Relaxed structures from a DFT study of CC(O)CHC(CF)O adsorbed on Al/Cu-terminated η2-CuAl(001) (axes b < c < a)

They can include metastable forms and reference structures, such as a clean host or a free molecule. Learned potentials proposed many of the starting structures, and made any amorphous part.

A slab (Al60C5Cu55FHO2), relaxed in rev-vdW-DF2 with the first 80 atoms held:
124
Lattice="11.861 0 0 -5.7262 10.3872 0 0 0 27.5" pbc="T T F"
Al 3.222 1.439 6
Cu 5.719 1.651 6.026
Al -0.295 3.516 6
Cu 2.202 3.728 6.026
Al 8.048 5.594 6
Cu -1.315 5.806 6.026
Al 4.531 7.671 6
Cu 7.028 7.883 6.026
Al 1.013 9.749 6
Cu 3.511 9.961 6.026
Al 8.217 1.863 6.053
Al 4.699 3.94 6.053
Al 1.182 6.018 6.053
Al -2.335 8.095 6.053
Al 6.008 10.173 6.053
Cu 1.074 1.818 7.314
Cu 9.417 3.895 7.314
Cu 5.9 5.973 7.314
Cu 2.382 8.05 7.314
Cu -1.135 10.128 7.314
Cu 10.333 1.429 7.399
Cu 6.815 3.507 7.399
Cu 3.298 5.584 7.399
Cu -0.219 7.662 7.399
Cu -3.737 9.739 7.399
Al 5.745 1.694 8.638
Al 2.228 3.772 8.638
Al -1.29 5.849 8.638
Al 7.054 7.926 8.638
Al 3.536 10.004 8.638
Al 2.954 0.985 8.86
Al -0.563 3.063 8.86
Al 7.78 5.14 8.86
Al 4.263 7.217 8.86
Al 0.745 9.295 8.86
Al 0.163 0.276 9.083
Al 8.507 2.353 9.083
Al 4.989 4.431 9.083
Al 1.472 6.508 9.083
Al -2.046 8.586 9.083
Cu 7.436 0.541 10.321
Cu 3.919 2.618 10.321
Cu 0.401 4.696 10.321
Cu -3.116 6.773 10.321
Cu 5.227 8.851 10.321
Cu 4.834 0.152 10.406
Cu 1.317 2.229 10.406
Cu -2.201 4.307 10.406
Cu 6.143 6.384 10.406
Cu 2.625 8.462 10.406
Al 9.552 0.107 11.668
Cu 0.189 0.319 11.694
Al 2.686 0.531 11.72
Al 6.035 2.185 11.668
Cu 8.532 2.397 11.694
Al -0.832 2.608 11.72
Al 2.517 4.262 11.668
Cu 5.015 4.474 11.694
Al 7.512 4.686 11.72
Al -1 6.34 11.668
Cu 1.497 6.551 11.694
Al 3.995 6.763 11.72
Al -4.518 8.417 11.668
Cu -2.02 8.629 11.694
Al 0.477 8.841 11.72
Cu 7.404 0.486 12.982
Cu 3.886 2.564 12.982
Cu 0.369 4.641 12.982
Cu -3.148 6.718 12.982
Cu 5.195 8.796 12.982
Cu 4.802 0.097 13.067
Cu 1.284 2.175 13.067
Cu -2.233 4.252 13.067
Cu 6.111 6.33 13.067
Cu 2.593 8.407 13.067
Al 0.214 0.362 14.305
Al 8.557 2.44 14.305
Al 5.04 4.517 14.305
Al 1.523 6.595 14.305
Al -1.995 8.672 14.305
Al 5.785 1.78 14.511
Al 2.276 3.822 14.513
Al -1.267 5.919 14.508
Al 7.112 7.959 14.557
Al 3.526 10.018 14.608
Al 2.982 1.021 14.737
Al -0.542 3.107 14.72
Al 7.83 5.168 14.736
Al 4.278 7.24 14.737
Al 0.744 9.366 14.784
Cu 10.286 1.295 16.037
Cu 3.161 5.434 16.039
Cu -0.313 7.489 16.05
Cu 5.509 9.244 16.04
Cu 6.723 3.377 16.072
Cu 0.622 5.079 16.095
Cu -3.822 9.6 16.088
Cu 7.721 0.968 16.177
Cu 4.19 3.046 16.18
Cu -2.889 7.219 16.195
Al 8.912 3.063 17.128
Al 5.388 5.243 17.081
Al -1.581 9.261 17.142
Cu 3.079 1.109 17.23
Cu -0.479 3.202 17.219
Cu 7.83 5.32 17.239
Cu 4.26 7.409 17.183
Al 0.561 0.897 17.338
Al 5.562 1.242 17.293
Al 1.99 3.34 17.278
Al -1.538 5.462 17.284
Cu 0.947 9.332 17.301
Al 1.575 6.816 17.564
Al 6.897 7.644 17.607
Al 3.647 10.14 17.758
C 2.636 8.512 18.032
F 0.095 0.406 19.096
C 3.03 7.594 19.08
C 4.962 9.929 19.228
O 2.181 6.563 19.289
O 6.65 8.225 19.311
C 5.36 8.62 19.411
C 4.377 7.539 19.524
H 4.702 6.656 20.081

A slab (Al60C5Cu55FHO2), relaxed in rev-vdW-DF2 with the first 80 atoms held:
124
Lattice="11.861 0 0 -5.7262 10.3872 0 0 0 27.5" pbc="T T F"
Al 3.222 1.439 6
Cu 5.719 1.651 6.026
Al -0.295 3.516 6
Cu 2.202 3.728 6.026
Al 8.048 5.594 6
Cu -1.315 5.806 6.026
Al 4.531 7.671 6
Cu 7.028 7.883 6.026
Al 1.013 9.749 6
Cu 3.511 9.961 6.026
Al 8.217 1.863 6.053
Al 4.699 3.94 6.053
Al 1.182 6.018 6.053
Al -2.335 8.095 6.053
Al 6.008 10.173 6.053
Cu 1.074 1.818 7.314
Cu 9.417 3.895 7.314
Cu 5.9 5.973 7.314
Cu 2.382 8.05 7.314
Cu -1.135 10.128 7.314
Cu 10.333 1.429 7.399
Cu 6.815 3.507 7.399
Cu 3.298 5.584 7.399
Cu -0.219 7.662 7.399
Cu -3.737 9.739 7.399
Al 5.745 1.694 8.638
Al 2.228 3.772 8.638
Al -1.29 5.849 8.638
Al 7.054 7.926 8.638
Al 3.536 10.004 8.638
Al 2.954 0.985 8.86
Al -0.563 3.063 8.86
Al 7.78 5.14 8.86
Al 4.263 7.217 8.86
Al 0.745 9.295 8.86
Al 0.163 0.276 9.083
Al 8.507 2.353 9.083
Al 4.989 4.431 9.083
Al 1.472 6.508 9.083
Al -2.046 8.586 9.083
Cu 7.436 0.541 10.321
Cu 3.919 2.618 10.321
Cu 0.401 4.696 10.321
Cu -3.116 6.773 10.321
Cu 5.227 8.851 10.321
Cu 4.834 0.152 10.406
Cu 1.317 2.229 10.406
Cu -2.201 4.307 10.406
Cu 6.143 6.384 10.406
Cu 2.625 8.462 10.406
Al 9.552 0.107 11.668
Cu 0.189 0.319 11.694
Al 2.686 0.531 11.72
Al 6.035 2.185 11.668
Cu 8.532 2.397 11.694
Al -0.832 2.608 11.72
Al 2.517 4.262 11.668
Cu 5.015 4.474 11.694
Al 7.512 4.686 11.72
Al -1 6.34 11.668
Cu 1.497 6.551 11.694
Al 3.995 6.763 11.72
Al -4.518 8.417 11.668
Cu -2.02 8.629 11.694
Al 0.477 8.841 11.72
Cu 7.404 0.486 12.982
Cu 3.886 2.564 12.982
Cu 0.369 4.641 12.982
Cu -3.148 6.718 12.982
Cu 5.195 8.796 12.982
Cu 4.802 0.097 13.067
Cu 1.284 2.175 13.067
Cu -2.233 4.252 13.067
Cu 6.111 6.33 13.067
Cu 2.593 8.407 13.067
Al 0.214 0.362 14.305
Al 8.557 2.44 14.305
Al 5.04 4.517 14.305
Al 1.523 6.595 14.305
Al -1.995 8.672 14.305
Al 5.809 1.777 14.517
Al -1.24 5.947 14.507
Al 7.117 7.973 14.491
Al 2.243 3.782 14.606
Al 3.512 10.016 14.578
Al -0.575 3.116 14.689
Al 7.809 5.171 14.74
Al 4.298 7.207 14.719
Al 0.732 9.352 14.746
Al 3.009 1.022 14.782
Cu 10.227 1.298 15.934
Cu 5.419 9.18 15.982
Cu -3.845 9.578 16.046
Cu 6.773 3.341 16.099
Cu 0.69 5.147 16.148
Cu 3.208 5.441 16.119
Cu -0.3 7.539 16.095
Cu 7.713 0.95 16.173
Cu 4.168 3.066 16.174
Cu -2.84 7.183 16.168
Cu -0.373 3.115 17.099
Al 5.43 5.125 17.128
Al -1.664 9.351 17.129
Cu 7.901 5.249 17.236
Al -1.512 5.321 17.219
Al 1.911 7.292 17.157
Cu 4.346 7.383 17.24
Al 6.823 7.522 17.248
Cu 2.895 1.212 17.3
Al 5.478 1.334 17.308
Cu 0.838 9.488 17.267
Al 0.238 0.397 17.517
Al 8.879 2.915 17.478
Al 3.434 9.776 17.645
Al 2.197 3.716 17.705
C 1.146 1.999 18.016
C 10.289 0.399 18.997
O 9.037 2.279 19.168
C 0.739 2.755 19.187
F 5.933 10.145 19.291
C 10.263 1.732 19.387
O 1.556 3.803 19.451
C -0.554 2.666 19.758
H -0.879 3.51 20.373

A slab (Al60C5Cu55FHO2), relaxed in rev-vdW-DF2 with the first 80 atoms held:
124
Lattice="11.861 0 0 -5.7262 10.3872 0 0 0 27.5" pbc="T T F"
Al 3.222 1.439 6
Cu 5.719 1.651 6.026
Al -0.295 3.516 6
Cu 2.202 3.728 6.026
Al 8.048 5.594 6
Cu -1.315 5.806 6.026
Al 4.531 7.671 6
Cu 7.028 7.883 6.026
Al 1.013 9.749 6
Cu 3.511 9.961 6.026
Al 8.217 1.863 6.053
Al 4.699 3.94 6.053
Al 1.182 6.018 6.053
Al -2.335 8.095 6.053
Al 6.008 10.173 6.053
Cu 1.074 1.818 7.314
Cu 9.417 3.895 7.314
Cu 5.9 5.973 7.314
Cu 2.382 8.05 7.314
Cu -1.135 10.128 7.314
Cu 10.333 1.429 7.399
Cu 6.815 3.507 7.399
Cu 3.298 5.584 7.399
Cu -0.219 7.662 7.399
Cu -3.737 9.739 7.399
Al 5.745 1.694 8.638
Al 2.228 3.772 8.638
Al -1.29 5.849 8.638
Al 7.054 7.926 8.638
Al 3.536 10.004 8.638
Al 2.954 0.985 8.86
Al -0.563 3.063 8.86
Al 7.78 5.14 8.86
Al 4.263 7.217 8.86
Al 0.745 9.295 8.86
Al 0.163 0.276 9.083
Al 8.507 2.353 9.083
Al 4.989 4.431 9.083
Al 1.472 6.508 9.083
Al -2.046 8.586 9.083
Cu 7.436 0.541 10.321
Cu 3.919 2.618 10.321
Cu 0.401 4.696 10.321
Cu -3.116 6.773 10.321
Cu 5.227 8.851 10.321
Cu 4.834 0.152 10.406
Cu 1.317 2.229 10.406
Cu -2.201 4.307 10.406
Cu 6.143 6.384 10.406
Cu 2.625 8.462 10.406
Al 9.552 0.107 11.668
Cu 0.189 0.319 11.694
Al 2.686 0.531 11.72
Al 6.035 2.185 11.668
Cu 8.532 2.397 11.694
Al -0.832 2.608 11.72
Al 2.517 4.262 11.668
Cu 5.015 4.474 11.694
Al 7.512 4.686 11.72
Al -1 6.34 11.668
Cu 1.497 6.551 11.694
Al 3.995 6.763 11.72
Al -4.518 8.417 11.668
Cu -2.02 8.629 11.694
Al 0.477 8.841 11.72
Cu 7.404 0.486 12.982
Cu 3.886 2.564 12.982
Cu 0.369 4.641 12.982
Cu -3.148 6.718 12.982
Cu 5.195 8.796 12.982
Cu 4.802 0.097 13.067
Cu 1.284 2.175 13.067
Cu -2.233 4.252 13.067
Cu 6.111 6.33 13.067
Cu 2.593 8.407 13.067
Al 0.214 0.362 14.305
Al 8.557 2.44 14.305
Al 5.04 4.517 14.305
Al 1.523 6.595 14.305
Al -1.995 8.672 14.305
Al 5.814 1.748 14.528
Al 2.26 3.839 14.52
Al -1.239 5.935 14.507
Al 7.102 7.953 14.511
Al 3.505 10.024 14.609
Al -0.553 3.121 14.722
Al 7.824 5.145 14.73
Al 4.267 7.219 14.713
Al 2.982 1.048 14.761
Al 0.739 9.356 14.771
Cu 5.425 9.181 15.902
Cu 10.329 1.253 16.015
Cu -3.826 9.559 15.986
Cu 6.761 3.335 16.077
Cu 0.637 5.143 16.143
Cu 3.197 5.433 16.075
Cu -2.901 7.144 16.072
Cu -0.413 7.578 16.119
Cu 4.192 3.028 16.172
Cu 7.802 0.914 16.298
Al 8.982 3.009 17.141
Al 5.406 5.139 17.129
Al 1.834 7.24 17.085
Cu -0.402 3.156 17.212
Cu 7.882 5.255 17.235
Cu 4.335 7.404 17.2
Al 5.613 1.307 17.325
Al 2.008 3.402 17.291
Al -1.525 5.435 17.274
Cu 0.765 9.439 17.303
Cu 3.196 1.207 17.382
Al 6.823 7.511 17.379
Al 0.477 0.831 17.534
Al -1.694 9.144 17.707
Al 3.209 9.573 17.812
C -3.626 10.123 17.952
O 11.288 0.019 18.772
C -3.693 9.096 18.949
C 4.339 8.553 19.139
C 5.636 9.147 19.187
O -2.532 8.518 19.254
C 6.926 8.479 19.354
F 4.082 7.495 19.992
H 6.973 7.644 20.06

A slab (Al60C5Cu55FHO2), relaxed in rev-vdW-DF2 with the first 80 atoms held:
124
Lattice="11.861 0 0 -5.7262 10.3872 0 0 0 27.5" pbc="T T F"
Al 3.222 1.439 6
Cu 5.719 1.651 6.026
Al -0.295 3.516 6
Cu 2.202 3.728 6.026
Al 8.048 5.594 6
Cu -1.315 5.806 6.026
Al 4.531 7.671 6
Cu 7.028 7.883 6.026
Al 1.013 9.749 6
Cu 3.511 9.961 6.026
Al 8.217 1.863 6.053
Al 4.699 3.94 6.053
Al 1.182 6.018 6.053
Al -2.335 8.095 6.053
Al 6.008 10.173 6.053
Cu 1.074 1.818 7.314
Cu 9.417 3.895 7.314
Cu 5.9 5.973 7.314
Cu 2.382 8.05 7.314
Cu -1.135 10.128 7.314
Cu 10.333 1.429 7.399
Cu 6.815 3.507 7.399
Cu 3.298 5.584 7.399
Cu -0.219 7.662 7.399
Cu -3.737 9.739 7.399
Al 5.745 1.694 8.638
Al 2.228 3.772 8.638
Al -1.29 5.849 8.638
Al 7.054 7.926 8.638
Al 3.536 10.004 8.638
Al 2.954 0.985 8.86
Al -0.563 3.063 8.86
Al 7.78 5.14 8.86
Al 4.263 7.217 8.86
Al 0.745 9.295 8.86
Al 0.163 0.276 9.083
Al 8.507 2.353 9.083
Al 4.989 4.431 9.083
Al 1.472 6.508 9.083
Al -2.046 8.586 9.083
Cu 7.436 0.541 10.321
Cu 3.919 2.618 10.321
Cu 0.401 4.696 10.321
Cu -3.116 6.773 10.321
Cu 5.227 8.851 10.321
Cu 4.834 0.152 10.406
Cu 1.317 2.229 10.406
Cu -2.201 4.307 10.406
Cu 6.143 6.384 10.406
Cu 2.625 8.462 10.406
Al 9.552 0.107 11.668
Cu 0.189 0.319 11.694
Al 2.686 0.531 11.72
Al 6.035 2.185 11.668
Cu 8.532 2.397 11.694
Al -0.832 2.608 11.72
Al 2.517 4.262 11.668
Cu 5.015 4.474 11.694
Al 7.512 4.686 11.72
Al -1 6.34 11.668
Cu 1.497 6.551 11.694
Al 3.995 6.763 11.72
Al -4.518 8.417 11.668
Cu -2.02 8.629 11.694
Al 0.477 8.841 11.72
Cu 7.404 0.486 12.982
Cu 3.886 2.564 12.982
Cu 0.369 4.641 12.982
Cu -3.148 6.718 12.982
Cu 5.195 8.796 12.982
Cu 4.802 0.097 13.067
Cu 1.284 2.175 13.067
Cu -2.233 4.252 13.067
Cu 6.111 6.33 13.067
Cu 2.593 8.407 13.067
Al 0.214 0.362 14.305
Al 8.557 2.44 14.305
Al 5.04 4.517 14.305
Al 1.523 6.595 14.305
Al -1.995 8.672 14.305
Al 5.782 1.768 14.494
Al 2.26 3.852 14.52
Al -1.247 5.938 14.511
Al 7.026 7.952 14.591
Al 3.593 9.988 14.597
Al 2.978 1.048 14.749
Al -0.547 3.119 14.703
Al 7.818 5.132 14.721
Al 0.733 9.318 14.723
Al 4.282 7.253 14.784
Cu 7.702 0.879 15.96
Cu 10.35 1.277 15.993
Cu -3.833 9.578 15.979
Cu 4.18 3.038 16.137
Cu 6.793 3.294 16.083
Cu 0.621 5.156 16.129
Cu 3.19 5.46 16.081
Cu -2.926 7.115 16.073
Cu -0.407 7.583 16.12
Cu 5.432 9.239 16.182
Al 5.404 5.055 17.129
Cu -0.429 3.174 17.186
Cu 7.901 5.152 17.244
Al 1.848 7.276 17.153
Al 5.634 1.314 17.279
Al 2.001 3.443 17.295
Al -1.553 5.388 17.27
Cu 0.823 9.467 17.261
Cu 3.215 1.256 17.38
Al 8.924 2.798 17.405
Cu 4.313 7.266 17.36
Al 6.806 7.393 17.48
Al -1.645 9.2 17.642
Al 0.5 0.988 17.821
C -3.604 10.17 17.895
Al 3.145 10.221 17.888
C 4.636 8.981 18.251
F 8.771 1.528 18.775
C -3.64 9.121 18.867
C 5.754 9.397 18.971
C 6.959 8.522 19.224
O -2.478 8.554 19.175
O 11.597 0.31 19.32
H 6.94 7.855 20.096

A slab (Al60C5Cu55FHO2), relaxed in rev-vdW-DF2 with the first 80 atoms held:
124
Lattice="11.861 0 0 -5.7262 10.3872 0 0 0 27.5" pbc="T T F"
Al 3.222 1.439 6
Cu 5.719 1.651 6.026
Al -0.295 3.516 6
Cu 2.202 3.728 6.026
Al 8.048 5.594 6
Cu -1.315 5.806 6.026
Al 4.531 7.671 6
Cu 7.028 7.883 6.026
Al 1.013 9.749 6
Cu 3.511 9.961 6.026
Al 8.217 1.863 6.053
Al 4.699 3.94 6.053
Al 1.182 6.018 6.053
Al -2.335 8.095 6.053
Al 6.008 10.173 6.053
Cu 1.074 1.818 7.314
Cu 9.417 3.895 7.314
Cu 5.9 5.973 7.314
Cu 2.382 8.05 7.314
Cu -1.135 10.128 7.314
Cu 10.333 1.429 7.399
Cu 6.815 3.507 7.399
Cu 3.298 5.584 7.399
Cu -0.219 7.662 7.399
Cu -3.737 9.739 7.399
Al 5.745 1.694 8.638
Al 2.228 3.772 8.638
Al -1.29 5.849 8.638
Al 7.054 7.926 8.638
Al 3.536 10.004 8.638
Al 2.954 0.985 8.86
Al -0.563 3.063 8.86
Al 7.78 5.14 8.86
Al 4.263 7.217 8.86
Al 0.745 9.295 8.86
Al 0.163 0.276 9.083
Al 8.507 2.353 9.083
Al 4.989 4.431 9.083
Al 1.472 6.508 9.083
Al -2.046 8.586 9.083
Cu 7.436 0.541 10.321
Cu 3.919 2.618 10.321
Cu 0.401 4.696 10.321
Cu -3.116 6.773 10.321
Cu 5.227 8.851 10.321
Cu 4.834 0.152 10.406
Cu 1.317 2.229 10.406
Cu -2.201 4.307 10.406
Cu 6.143 6.384 10.406
Cu 2.625 8.462 10.406
Al 9.552 0.107 11.668
Cu 0.189 0.319 11.694
Al 2.686 0.531 11.72
Al 6.035 2.185 11.668
Cu 8.532 2.397 11.694
Al -0.832 2.608 11.72
Al 2.517 4.262 11.668
Cu 5.015 4.474 11.694
Al 7.512 4.686 11.72
Al -1 6.34 11.668
Cu 1.497 6.551 11.694
Al 3.995 6.763 11.72
Al -4.518 8.417 11.668
Cu -2.02 8.629 11.694
Al 0.477 8.841 11.72
Cu 7.404 0.486 12.982
Cu 3.886 2.564 12.982
Cu 0.369 4.641 12.982
Cu -3.148 6.718 12.982
Cu 5.195 8.796 12.982
Cu 4.802 0.097 13.067
Cu 1.284 2.175 13.067
Cu -2.233 4.252 13.067
Cu 6.111 6.33 13.067
Cu 2.593 8.407 13.067
Al 0.214 0.362 14.305
Al 8.557 2.44 14.305
Al 5.04 4.517 14.305
Al 1.523 6.595 14.305
Al -1.995 8.672 14.305
Al 5.799 1.771 14.515
Al -1.235 5.936 14.504
Al 3.557 10.069 14.494
Al 2.234 3.794 14.607
Al 7.066 7.923 14.581
Al 2.999 1.002 14.721
Al 7.826 5.149 14.726
Al 4.247 7.263 14.742
Al 0.765 9.336 14.744
Al -0.557 3.129 14.762
Cu 10.215 1.274 16.016
Cu -3.847 9.589 15.98
Cu 4.184 3.059 16.142
Cu 6.753 3.364 16.085
Cu 3.246 5.441 16.117
Cu -2.878 7.169 16.084
Cu -0.329 7.538 16.087
Cu 5.467 9.204 16.055
Cu 7.649 0.964 16.165
Cu 0.696 5.147 16.174
Al 8.996 3.056 17.125
Al 1.892 7.231 17.131
Cu 2.902 1.133 17.173
Al 5.491 5.19 17.15
Cu 7.925 5.289 17.235
Al 5.4 1.247 17.261
Cu -0.342 3.174 17.263
Al -1.475 5.45 17.29
Cu 4.418 7.378 17.268
Al -1.763 9.199 17.349
Cu 0.774 9.441 17.253
Al 3.297 9.608 17.256
Al 0.096 0.581 17.58
Al 2.302 3.778 17.725
Al 6.999 7.677 17.667
C 1.238 2.106 17.938
F -2.389 8.637 19.09
C -3.935 8.76 19.096
C 2.005 2.039 19.18
O -5.616 10.254 19.228
O 2.64 3.195 19.47
C -4.291 10.038 19.463
C 2.286 0.789 19.783
H 3.14 0.68 20.452
